Computed values

crystal & symmetry & case & theory & result \\
\hline
Zn2SnGeN4 & I-4, #82 & uniaxial strain ε = +0.5% along [001] & hybrid DFT (HSE06) & calculated E_g^dir 2.010 eV \\
RbSrRhF6 & P312 & - & DFT-PBEsol & calculated E_g^dir 1.896 eV \\
B5N4P & I-4 & - & hybrid DFT (HSE06) & calculated E_g^dir 4.902 eV \\
MgAl2O4 spinel & - & - & HSEsol & calculated E_g^dir 7.111 eV \\
NiPdAg2O4 & P2/m, #10 & (001) in-plane biaxial strain of +2% & PBE0 & calculated E_g^dir 2.893 eV; ΔE vs. the undeformed cell 6.061 meV/atom; average in-plane stress (tensile positive) 3.881 GPa \\
LaInO3 & P63/mmc, #194 & (0001) in-plane biaxial strain of +1.2% & hybrid DFT (HSE06) & calculated E_g^dir 3.961 eV; ΔE vs. the undeformed cell 2.322 meV/atom; average in-plane stress (tensile positive) 2.192 GPa \\
AgTlS & Pnma, #62 & - & DFT-PBEsol & calculated E_g^dir 0.292 eV \\
ScInGa2N4 & P2/m, #10 & - & hybrid DFT (HSE06) & calculated E_g^dir 2.027 eV \\
rhombohedral KNbO3 & R3m, #160 & - & r2SCANh & calculated E_g^dir 4.460 eV \\
MgZn3S3Te & P3m1, #156 & - & hybrid DFT (HSE06) & calculated E_g^dir 1.052 eV \\
Cd3Be3Se4Te2 & P3m1, #156 & - & DFT (LDA) & calculated E_g^dir 0.259 eV \\
GeSi2 & P-3m1, #164 & (0001) in-plane biaxial strain of +1.5% & evGW0@r2SCAN & calculated E_g^dir 1.595 eV \\
SnZrF6 & R-3, #148 & - & HSE12s & calculated E_g^dir 5.646 eV \\
GeSi5 & I-4m2, #119 & -2.4% [001] uniaxial strain, lateral dimensions fixed & rev-vdW-DF2 & calculated E_g^dir 0.348 eV \\
Ba2Ga2O5 & C2/m & on the lattice of Ba2In2O5 & hybrid DFT (HSE06) & calculated E_g^dir 3.131 eV \\
CsLi2ScBr6 & R-3, #148 & - & hybrid DFT (HSE06) & calculated E_g^dir 4.789 eV \\